Calculated properties

Q: What does r²SCAN give for a Bi atom occupying a Sb lattice site (4-fold site) in Ni₄Y₂GeSb₃ [P4̄m2, no. 115] (site fraction 1/12)?
A: The substitution energy E_sub is 1.04 eV.

Q: What does HSE06 give for AuV₄AsN₂ (112̄0) [P6̄m2, no. 187] (4.5 Å slab)?
A: The computed energy gap is 0.00 eV.

Task: estimate the PBEsol result for neutral F in an interstitial position in PbMnTeO₆ [P312, no. 149] (calculated in a cell of 27 atoms) (remark: not the ground state).
Answer: net magnetic moment of the simulation cell (spin only) 8 μ_B and largest local magnetic moment (spin contribution) 2.330 μ_B

Q: What does r²SCAN give for Al₂Ni₃Ca [P6/mmm, no. 191]?
A: The cell length a is 5.242 Å and the c lattice constant is 3.753 Å.